Calculated properties

Task: estimate the LDA result for manganese at a Σ3 (112)[1-10] symmetrical tilt grain boundary in face-centered cubic iridium (taking the place of iridium atoms, 2.76 solute atoms per square nanometre).
Answer: Mn dopant magnetic moment 2.37 μ_B